## ScPd14Au [P4/mmm], neutral Pd vacancy (site 2 of 5), 32-atom cell
DFT (PBEsol) results
density of electronic states g(E) within roughly 0.4 eV on either side of the Fermi level: 1.257 states/eV per atom

## body-centered cubic Au
optPBE-vdW results
density of electronic states g(E) within roughly 0.4 eV on either side of the Fermi level: 0.291 states/eV per atom

## tetragonal CaGeN [#129], neutral vacant germanium site (Va_Ge), 24-atom supercell
r2SCAN meta-GGA results
density of electronic states g(E) within roughly 0.4 eV on either side of the Fermi level: 0.190 states/eV per atom

## orthorhombic intermetallic Au₂Ag [#70]
BLYP results
density of electronic states g(E) within roughly 0.4 eV on either side of the Fermi level: 0.282 states/eV per atom

## orthorhombic FrGaP (francium gallium phosphide) [#71], neutral vacant francium site (Va_Fr), 30-atom supercell
BEEF-vdW results
density of electronic states g(E) within roughly 0.4 eV on either side of the Fermi level: 0.227 states/eV per atom

## Ba3In2Sn3 [Cmcm], Cd substituting for Sn (9-fold site), 16.7% Cd
r2SCAN+SOC results
density of electronic states g(E) within roughly 0.4 eV on either side of the Fermi level: 0.390 states/eV per atom

## triclinic intermetallic Zn₂Ga₂Al₃ [#2]
DFT (PBEsol) results
density of electronic states g(E) within roughly 0.4 eV on either side of the Fermi level: 0.370 states/eV per atom

## Hf3Zr6N [Cmc21], F substituting for N, 1 in 4
HSE06 hybrid DFT results
density of electronic states g(E) within roughly 0.4 eV on either side of the Fermi level: 0.515 states/eV per atom

## LaZnAl2Si [I4mm]
DFT (PBEsol) results
density of electronic states g(E) within roughly 0.4 eV on either side of the Fermi level: 0.453 states/eV per atom

## 4H(a)-Se₂Ta, ruthenium atom occupying a tantalum lattice site (Ru_Ta) (site 1 of 3), substituted fraction x = 1/16
optB86b-vdW results
remark: doubtful: the cells may differ in a second way, such as a distortion that only some of them made, so their differences needn't come from the stated change
density of electronic states g(E) within roughly 0.4 eV on either side of the Fermi level: 0.549 states/eV per atom

## rhombohedral intermetallic Co₃GaAl₃ [#166]
DFT (PBEsol) results
density of electronic states g(E) within roughly 0.4 eV on either side of the Fermi level: 0.542 states/eV per atom
spin polarization near the Fermi level: 6.40 %
max. atomic spin moment m_s: 0.250 Bohr magnetons

## monoclinic intermetallic Mg₁₁YCu [#12], lithium atom occupying a magnesium lattice site (Li_Mg) (next to 1 Cu, 9 Mg and 2 Y), Li doping level: 9.09%
DFT-LDA results
density of electronic states g(E) within roughly 0.4 eV on either side of the Fermi level: 0.513 states/eV per atom

## cubic UAs (uranium arsenide) [#221], lead atom occupying an arsenic lattice site (Pb_As), substituted fraction x = 1/16
DFT (PBEsol) results
density of electronic states g(E) within roughly 0.4 eV on either side of the Fermi level: 2.269 states/eV per atom
spin polarization near the Fermi level: 73.50 %
total magnetization of the cell: 42.39 Bohr magnetons
max. atomic spin moment m_s: 2.216 Bohr magnetons

## monoclinic intermetallic AuIn [#11]
r2SCAN meta-GGA results
density of electronic states g(E) within roughly 0.4 eV on either side of the Fermi level: 0.269 states/eV per atom

## tetragonal intermetallic Zr₄NbGa₃ [#140]
HSE06 hybrid DFT results
density of electronic states g(E) within roughly 0.4 eV on either side of the Fermi level: 0.761 states/eV per atom

## trigonal intermetallic Ta₃VCr₇Al [#156]
HSE06 hybrid DFT results
density of electronic states g(E) within roughly 0.4 eV on either side of the Fermi level: 0.496 states/eV per atom

## orthorhombic intermetallic Mg₄La₂PtCu [#38]
DFT (PBEsol) results
density of electronic states g(E) within roughly 0.4 eV on either side of the Fermi level: 0.605 states/eV per atom

## trigonal CNbSnTi [#164]
r2SCAN+SOC results
density of electronic states g(E) within roughly 0.4 eV on either side of the Fermi level: 0.485 states/eV per atom

## cubic intermetallic NbRhCo₄ [#216]
r2SCAN meta-GGA results
density of electronic states g(E) within roughly 0.4 eV on either side of the Fermi level: 1.003 states/eV per atom
spin polarization near the Fermi level: -59.64 %
max. atomic spin moment m_s: 1.901 Bohr magnetons

## trigonal TiSi₂ (titanium silicide) [#153]
rMS-RPBEl results
density of electronic states g(E) within roughly 0.4 eV on either side of the Fermi level: 0.395 states/eV per atom

## A15 PdTi₃
r2SCAN meta-GGA results
density of electronic states g(E) within roughly 0.4 eV on either side of the Fermi level: 1.244 states/eV per atom

## fluorite-type PtSn₂, antimony atom occupying a platinum lattice site (Sb_Pt), substituted fraction x = 1/8
r2SCAN meta-GGA results
remark: doubtful
density of electronic states g(E) within roughly 0.4 eV on either side of the Fermi level: 0.459 states/eV per atom

## orthorhombic Ag₂GeSnTe₄ [#42], neutral hydrogen in an interstitial position (Hᵢ), 32-atom supercell
HSE06 hybrid DFT results
density of electronic states g(E) within roughly 0.4 eV on either side of the Fermi level: 0.149 states/eV per atom

## hexagonal intermetallic Ti₂Sn [#194], iron atom occupying a tin lattice site (Fe_Sn), substituted fraction x = 1/12
r2SCAN meta-GGA results
density of electronic states g(E) within roughly 0.4 eV on either side of the Fermi level: 0.923 states/eV per atom